Computed values

| formula | symmetry | case | functional | remark | Seebeck coefficient at 900 K (doping 1e+18 per cm³) [μV/K] | Seebeck coefficient at 900 K (doping 1e+19 per cm³) [μV/K] | Seebeck coefficient at 900 K (doping 1e+20 per cm³) [μV/K] | Seebeck coefficient at 900 K (doping 1e+21 per cm³) [μV/K] |
|---|---|---|---|---|---|---|---|---|
| tetragonal TlSe | I4/mcm | electrons | r2SCAN + spin-orbit coupling | The undoped crystal's own electrons and holes change the coefficient by 10 μV/K or more up to 10¹⁸ per cm³ at 300 K, up to 10¹⁹ at 600 K and up to 10²⁰ at 900 K, and the second set's often at heavier doping and lower temperature too. Those values hang on the gap, and on giving electrons and holes the same relaxation time. r2SCAN usually makes a gap too narrow. HSE06 gives these bands a gap of 0.44 eV | -111 | -144 | -194 | -88 |